Simulation summary

| compound | space group | case | theory | remark | result |
|---|---|---|---|---|---|
| gaseous Mg(vinyl)2 | - | name: divinylmagnesium | binary-encounter-Bethe (BEB) theory on G0W0 levels//ωB97X-D3(BJ) | this method missed its lab check | maximum total electron ionization cross section σ$_{max}$ 14.0 Å² |
| 3C-SiC | - | Ti incorporated on the C sublattice (TiC), charge state +1, 1 unpaired electron, off-center Ti, resembling a vacancy-interstitial pair | r2SCAN | - | on-site IFC of Ti (softest axis) 11.3 eV/Å²; intermediate principal value of the onsite force-constant tensor Φ$_{ii}$ of the titanium atom 31.5 eV/Å²; largest eigenvalue of the on-site force-constant matrix of Ti 31.5 eV/Å² |
| cubic HfN | Fm-3m | fully relaxed (111)[11-2] shear deformation | r2SCAN | - | modulus of rigidity at low strain 199 GPa |
| cubic diamond (C) | - | substitutional I impurity (IC), defect charge +2, spin magnetic moment 1 μ$_B$ | HSE06 (partly with r²SCAN force constants) + T-matrix | not checked against measurements; leaves out scattering by the defect's spin or reorientation; from a small supercell, whose images affect the defect strongly | lowest resonance frequency in phonon scattering from the phase shifts, including broad resonances 4.6 THz |
| gas-phase reaction TaH(OMe)4 → Ta(OMe)3 + MeOH | - | - | ωB97M-V//PBE0-D3(BJ) | not checked against measurements | reaction Gibbs free energy at 700 K and 1 bar 106 kJ mol⁻¹ |
| clean (010) face of orthorhombic NiSi (Pnma, shortest axis b) | - | C atom (bonded to H and 2 C, and to Ni of the surface) of intact adsorbed pyrrole, at a coverage of 0.89/nm² | r²SCAN ΔSCF on r²SCAN+rVV10 geometries | its lab check passed, but had no case like this; the thin slab distorts; the surface is metastable, as it has a lower form | C 1s core-level binding energy relative to E$_F$ (calibrated against one experimental peak) 284.59 eV |
| α-Al$_2$O$_3$(0001) bearing 15.3 bridging OH per nm² (hydroxylated) | - | reaction O-H* + InMe2(dmp) → O-InMe(dmp)* + CH4 (first ligand exchange; dmp = 3-dimethylaminopropyl), computational cell spanning 1.37 nm^2 | rev-vdW-DF2//r²SCAN+rVV10 | r2SCAN+rVV10 missed its lab check on barriers | ΔE‡ relative to the adsorbed reactants 0.99 eV; TS energy relative to isolated reactants 0.07 eV; back-reaction barrier from the surface-bound products 1.46 eV; overall energy barrier including desorption (largest rise from any state to a subsequent one) 0.99 eV |
| tetragonal Nb$_4$N$_3$ | I4/mmm | Pd diffusion via vacancies, replacing niobium, with a niobium-site vacancy as its partner | r2SCAN | - | net Bader charge of the Pd atom in the transition state -0.39 e; m_Pd at the TS 0 μ_B; saddle-point relaxation volume 1.4 Å^3; nearest palladium-nitrogen distance at the transition state 2.44 Å; nearest palladium-niobium distance at the transition state 2.62 Å |
| 3C-GaP | - | Sb interstitial (Sb$_{\mathrm{i}}$), in the most stable geometry along its diffusion pathway | HSE06 | a rival form or path lies close; not checked against measurements | lowest diagonal component of the elastic dipole tensor in its principal axes, for charge state +1 and a Fermi level at the valence band edge (positive if it swells the crystal) 11.7 eV; intermediate principal value of the elastic dipole tensor (positive = expansive) for charge state +1, Fermi level at the VBM 18.3 eV; P$_{max}$(q = +1, E$_F$ = E$_{VBM}$), largest eigenvalue of the elastic dipole tensor (positive = expansion) 29.7 eV |
| homogeneous gas-phase protolytic reaction between Rh(CH$_3$O)$_2$Cl and CH$_3$OH producing Rh(CH$_3$O)$_3$ and HCl | - | - | transition-state theory with Eckart tunneling on ωB97M-V//ωB97X-D3(BJ) | this method missed its lab check on rates | common logarithm of the limiting high-pressure reaction probability per collision at 100 °C -11.9; common logarithm of the limiting high-pressure reaction probability per collision at 200 °C -10.5; common logarithm of the limiting high-pressure reaction probability per collision at 300 °C -9.6; common logarithm of the limiting high-pressure reaction probability per collision at 400 °C -8.9 |
| CH$_3$OH(ads) → CH$_2$OH(ads) + H(ads) on Mo(110) at a PF$_3$ precoverage of 3.6 nm⁻² | - | periodic surface cell of 1.12 square nanometres | harmonic transition-state theory on r²SCAN+rVV10//rev-vdW-DF2 | the same calculation in rev-vdW-DF2 missed its lab check on clean surfaces' barriers; any barrier to entering the layer is left out | log10 of the reactive sticking probability at 300 °C, assuming no blocking by the layer -0.2 |
| a single Mg adatom at a B step (with a triangular microfacet) of Rh(111) | - | - | PBEsol | - | energy at the lower step edge relative to the terrace -0.655 eV |
| diamond cubic Si | - | Se–N complex (SeSi–NSi), ground-state configuration in each charge state | HSE06 | a charge isn't stable at this strain | thermodynamic transition level +1/0 above the valence band edge for -2% biaxial strain on (001), in the most stable defect orientation 0.897 eV; thermodynamic transition level +1/0 above the valence band edge for +2% biaxial strain on (001), in the most stable defect orientation 0.859 eV |
| Sn_Co at the Si-terminated CoSi$_2$(111)/β-Si$_3$N$_4$(0001) coincidence interface | - | solute at the most compressed of the Co sites, 0.49 nm² of interface per solute, matching 4:1 surface unit cells, rotated 0°, Si$_3$N$_4$ at -1.2% and -1.2% strain | r2SCAN | not checked against measurements; an idealized interface, with no sites tried inside the Si3N4; depends on the coverage, as the cell is narrow; the solute relaxes over 1 Å off that site | energy of the segregated solute minus that of the solute on a substitutional site in bulk CoSi$_2$ -0.34 eV |
| bare WC(0001), ending in W | - | ordered monolayer of the phosphonic acid C12H27O3P (R-PO(OH)2 → RPO3H* + ½ H2, R = dodecyl), packing density 4.55 molecules/nm², 1 per supercell | optB88-vdW on rev-vdW-DF2 geometries | not checked against measurements; noisy by about 0.05 eV | surface work function prior to functionalisation 5.07 eV |
| monoclinic Ga$_2$O$_3$ | - | vacancy–Ca complex (VO–CaGa), Ga site: 6-fold O coordination, mean distance 2.00 Å, O site: 3-fold Ga coordination, mean distance 1.87 Å, net moment 1 μB (q = 0) and 0 μB (q = -1), metastable geometry for q = 0 | DD-r²SCAN | one charge is never the lowest (negative U); such barriers missed their lab check, and real ones can be far lower | height of the crossing point above the initial-state minimum in the configuration coordinate diagram, electron capture at q = 0 0.15 eV; ΔE$_b$ for e⁻ capture (Marcus), initial charge state 0 0.17 eV |
| O$_2$ on GaN(0001) where there are three Cl to every four outermost Ga atoms | - | adsorbed without dissociation, 0.95/nm² | ωB97M-V//r²SCAN+rVV10 | not checked against measurements; the slab has an unscreened polarization field | adsorption energy, defined as E(adsorbate/surface) − E(surface) − E(free adsorbate) -0.11 eV |
| baddeleyite (ZrO$_2$) | - | Sc–F complex (ScZr–FO), ground-state configuration in each charge state | HSE06 | not checked against measurements | ΔE$_f$ (q = 0) at a hydrostatic volume change ΔV/V$_0$ = -1.5% -4 meV; ΔE$_f$ (q = 0) at a hydrostatic volume change ΔV/V$_0$ = +1.5% 6 meV; formation energy at -2% (001) biaxial strain relative to the unstrained crystal, q = 0 -32 meV; formation energy at +2% (001) biaxial strain relative to the unstrained crystal, q = 0 10 meV; formation energy change ΔE$_{form}$ of the defect in charge state 0 (uniaxial stress ∥ [100], -1% strain) 6 meV; formation energy change ΔE$_{form}$ of the defect in charge state 0 (uniaxial stress ∥ [100], +1% strain) -7 meV |
| α-cristobalite SiO$_2$ (101) slab, NH$_2$ coverage 4.9 nm⁻² | - | etch step (*O)3Si(NH2) + H2O(g) → (*O)3Si(OH) + NH3(g) (H2O replacing NH2), lateral cell size: 1.63 nm² | rev-vdW-DF2//r²SCAN+rVV10 | not checked against measurements; a better way to the gas may need less; the surface is metastable, as it has a lower form | desorption energy of the gas-phase product 0.26 eV |
| Si$_{0.5}$Ge$_{0.5}$(100) surface with OH bound to the Si atom and H to the Ge atom of each dimer, on alternating sides of the row | - | Al atom (bonded to 3 Cl, and to O of the surface) of intact adsorbed AlCl3, at a coverage of 0.82/nm² | r²SCAN on r²SCAN+rVV10 geometries | one random arrangement of the alloy | Q$_{Bader}$ of Al (ground state) 2.41 e; Bader charge on Al in the core-hole state, including the charge of the hole 2.65 e; number of electrons gained by the adsorbate on core-hole formation from Bader analysis, which overestimates the charge transfer 0.17 |
| a-Ga-Zn-O (cation ratio Ga:Zn = 2:1) | - | Zn atom (bonded to 4 O; to 3 O without the defect; 3.99 Å from the defect) at an O vacancy with one H 4.1 Å away (charge -1; as H on metal; the missing O was bonded to 2 Ga and 1 Zn; the metals nearest to the vacant site are Zn at 1.3 Å, Ga at 1.4 Å, Ga at 2.5 Å, Ga at 3.3 Å and Ga at 3.7 Å) | LAK on r²SCAN geometries | such values missed their lab check; a learned potential made the glass; metals trap two of the electrons; includes a lasting rearrangement of the glass | ⁶⁷Zn quadrupole coupling C_Q (eQV_zz/h) 52.8 MHz |
| the gas-phase dissociation Ru(CO)2(tBu-dad)⁺ → Ru(CO)2 + tBu-dad⁺ | - | tBu-dad: 1,4-di-tert-butyl-1,4-diazabutadiene | ωB97M-V//ωB97X-D3(BJ) | not checked against measurements | energy change on dissociation at 0 K 5.51 eV |
| isolated slab with 6 metal-atom layers built from bulk ferroelectric Pca21 Hf$_{0.5}$Zr$_{0.5}$O$_2$ in the (111) orientation | - | polar axis c, Hf and Zr in alternate planes, with 1 × (OH⁻ added on the positive face and H⁺ added on the negative face), doped with 1 Ge for Hf per 45 Å² cell, dopants in the outermost cation layer at the polarization's positive face | r²SCAN on r²SCAN+rVV10 geometries | the same calculation in r2SCAN+rVV10 missed its lab check | Ge segregation energy relative to the film centre, negative when favourable -0.745 eV per Ge |
| As-site vacancy near the interface of Al$_2$O$_3$ atop As-terminated GaAs(001) | - | 3.6 Å into the GaAs from interface 1, the upper As-terminated (001) face of GaAs against Al2O3, at a site bonded to 4 Ga | HSE06 | one site in one model; a metastable level; includes a wider rearrangement of the stack; the defect moves or rebonds away from this site; this method missed its lab check | ε(+1/0) − E$_{VBM}$, GaAs 0.74 eV; distance below the GaAs CBM of the Fermi level at which charge states +1 and 0 have equal formation energy 0.51 eV; E(+1/0) − E$_V$, with E$_V$ of amorphous Al$_2$O$_3$ 4.70 eV; depth of the (+1/0) defect level below the conduction band edge of amorphous Al$_2$O$_3$ 0.74 eV |
| MgO | Fm-3m | N on O's site, net spin 1 μB at charge +2 and 2 μB at charge +1 | HISS | one charge is never the lowest (negative U); a lower electronic state was found; one vibration describes it poorly; such barriers missed their lab check, and real ones can be far lower | ΔE$_b$ for hole capture, q = +1 (classical, from potential energy curves along the configuration coordinate) 0.86 eV |
| low-density a-InGaZnO$_4$ (ρ = 5.53 g/cm³) | - | O atom (neighbours Ga at 1.80 Å (which has 4 O), Ga at 1.83 Å (4 O), In at 2.17 Å (6 O)), quenched, defect-free, sample ID 7, 1 eV broadening applied, energy calibrant: measured ZnO peak | r²SCAN with a full core hole | such values missed their lab check; a learned potential made the glass | O K-edge onset energy (σ = 0.25 Mb) 532.61 eV; center of gravity of the O K-edge absorption from 528 to 548 eV 538.92 eV; O K-edge XAS peak position (1st of 3 peaks) 534.3 eV; O K-edge XAS peak position (peak 2 of 3) 537.1 eV; oxygen K-edge NEXAFS peak position (3rd peak out of 3) 546.8 eV |
| interstitial O near the interface of SiO2 on the polar faces of 4H-SiC (model 3) | - | 5.6 Å into the 4H-SiC from interface 1, the Si face, (0001), of 4H-SiC against SiO2, bonded to 1 C + 2 Si at charge +2, bonded to 4 Si at charge -2 | HSE06 | one site in one model; one charge is only metastable; a charge may be bound only by the small cell; this method missed its lab check | trap energy E$_T$ − E$_V$ for the 0/-1 transition, with E$_V$ of 4H-SiC 3.59 eV; 0/-1 transition level below the CBM of 4H-SiC -0.46 eV; E(0/-1) − E$_V$, with E$_V$ of amorphous SiO$_2$ 6.03 eV; depth of the (0/-1) defect level below the conduction band edge of amorphous SiO$_2$ 1.44 eV |
| bare β-Si3N4(0001) | - | N atom (bonded to 2 C and Si) of intact adsorbed SiH3(NiPr2), coverage 0.67 per nm² | HSE06 ΔSCF on r²SCAN+rVV10 geometries | its lab check passed, but had no case like this; the surface is metastable, as it has a lower form; at best metastable, as a reacted form is lower | N 1s core-level binding energy (CLBE, from the surface's pre-adsorption vacuum level, aligned to one measured peak) 404.87 eV; ΔE$_B$(N 1s) relative to the substrate line 2.21 eV |
| F-terminated m-HfO$_2$(-111) (18.3 F nm⁻²) | - | C atom (bonded to 3 H and Al; one of 2 alike) of intact adsorbed AlMe2(OiPr), at a coverage of 0.76/nm² | r²SCAN ΔSCF on r²SCAN+rVV10 geometries | its lab check passed, but had no case like this; the surface is metastable, as it has a lower form; a bond of the surface opens | C 1s core-level binding energy (CLBE, from the surface's pre-adsorption vacuum level, aligned to one measured peak) 289.46 eV |
| gaseous TaCl2(OEt) | - | name: dichloro(ethoxo)tantalum | G0W0@ωB97X-D3(BJ)//ωB97X-D3(BJ) | not checked against measurements; spin-contaminated | negative of the energy of occupied level 13 relative to vacuum, counted from the highest, degenerate levels grouped 21.3 eV; negative of the energy of occupied level 14 relative to vacuum, counted from the highest, degenerate levels grouped 24.8 eV; negative of the energy of occupied level 15 relative to vacuum, counted from the highest, degenerate levels grouped 24.8 eV; negative of the energy of occupied level 16 relative to vacuum, counted from the highest, degenerate levels grouped 31.4 eV |
| amorphous Zr$_2$Al$_2$O$_7$ network | - | reaction Zr-O + HCl → Zr-Cl + H-O of one molecule with one Zr-O bond, a single representative Zr–O bond, 2.18 Å, whose attacked Zr has 7 O nearest neighbours and whose leaving O has 1 Al and 3 Zr at angles of 99°, 99° and 131° to it, initial bare state | r²SCAN+rVV10 | a learned potential made the glass | QTAIM charge of the attacked Zr center 2.68 e; Bader charge of the leaving oxygen -1.48 e |
| cubic Y2O3 | Ia-3 | Hf on Y's site next to interstitial H, charge +1, spin 1/2, on the Y site with 6 O at a mean 2.28 Å, about C1 symmetry, nucleus: O with 4 Y at 2.26 to 2.33 Å and 1 H at 2.42 Å, 2.42 Å from the atom with the most spin | r²SCAN on HSE06 geometries | this charge is never the stable one; in a test radical the isotropic part was over 25% off the all-electron value | isotropic ¹⁷O HFCC -24.3 MHz; anisotropic ¹⁷O hyperfine coupling constant b (A∥ = a + 2b) -14.7 MHz |